First-principles data

With BEEF-vdW, we obtain for Y2Cd2AlGa (space group Amm2) (remark: doubtful: it includes the strain energy of another functional's geometry) a mixing energy relative to YCdAl and YCdGa in the P63/mmc structure of 0.319 meV per atom.
Calculations on Y4Cd4AlGa3 (space group Imm2) with DFT-r2SCAN (remark: doubtful: the cell and its end members may not have kept one structure) yield a mixing energy relative to YCdAl and YCdGa in the P63/mmc structure of -0.035 meV per atom.